- cubic MgO (110) slab model (rock salt, Fm-3m, 10 cation layers, no substrate), at +2% biaxial strain, bare: r2SCAN+rVV10 (remark: not checked against measurements) mean effective coordination number CN_eff for cation plane 1 from the top surface and its counterpart from the bottom surface 3.8, mean effective coordination number CN_eff for cation plane 2 from the top surface and its counterpart from the bottom surface 5.8, mean effective coordination number CN_eff for cation plane 3 from the top surface and its counterpart from the bottom surface 6.0, mean effective coordination number CN_eff for cation plane 4 from the top surface and its counterpart from the bottom surface 6.0, mean effective coordination number CN_eff for cation plane 5 from the top surface and its counterpart from the bottom surface 6.0
- a 3-atom Pt cluster on Ru(0001), with a full layer of H in fcc hollows, lowest form found, including any reaction with the surface: DFT (PBEsol) (remark: the same calculation in r2SCAN+rVV10 missed its lab check; it reacts with the surface, and a lower structure may well be missing) cluster binding energy per atom vs. separated adatoms on the surface (positive = bound) 0.89 eV, energy per atom relative to the bulk metal 0.70 eV